At the rev-vdW-DF2 level, NbSe5 (Cmcm) shows a volume of 24.8 Å³/atom.

According to DFT-r2SCAN, the (221) Ti2TcCo surface (Fm-3m) has a work function of 3.95 eV.

At the SCAN level, Li3Sc(BO3)2 (P21/c) (element: Li) (remark: in a cell of 24 atoms) shows a volume that the loosest Li atom takes up of -2.7 Å³.

According to DFT-HSE06, Ca3MgSe4 (P4/mmm) has a calculated least direct gap of 2.95 eV.

At the DFT-HSE06 level, AgSb2Te3Cl (P21/m) shows a calculated band gap of 0.46 eV.

According to r2SCAN+rVV10, Ba3Nb4O12 (Im-3m) has a shear modulus of 117 GPa and a Young's modulus of 292 GPa.

At the r2SCAN+rVV10 level, PdRu11O48 (C2) (remark: the magnetic order is undecided) shows a largest atomic moment of 0.39 μB, a magnetisation of 0.03 T and a lead of parallel spins over the best other order of 0.0 meV per magnetic atom.

According to DFT-r2SCAN, the (10-11) surface of Mg3RuO6 (R-3) has an adsorption energy of whole H2 in r2SCAN of -0.13 eV.

At the DFT-r2SCAN level, Mn6Ga2N (Fm-3m) shows a volume of 13.2 Å³/atom.

According to DFT-r2SCAN, ScFeC2 (P4/nmm) has a volume of 10.3 Å³/atom.

At the DFT-r2SCAN level, the (116) surface of Ca2Pt7InP3 (I-4m2) shows an adsorption energy of whole O2 in r2SCAN of -1.46 eV.

According to r2SCAN+rVV10, a (112) slab of BaIBr (barium bromoiodide) (Pnma) has a surface energy of 0.38 J/m2.